Simulation summary

At the PBEsol ΔSCF on r2SCAN+rVV10 geometries level, a Ga atom (bonded to 3 C, and to O of the surface) of intact adsorbed GaMe3 on InGaZnO4 (amorphous, 6.9 surface OH per nm²) (adsorbed at a surface density of 0.86 × 10¹⁴ per cm²) (remark: its lab check passed, but had no case like this; one small patch, and a learned potential made the glass; the surface is metastable, as it has a lower form; at best metastable, as a reacted form is lower) shows a Ga 2p3/2 CLS relative to the substrate component of -0.57 eV.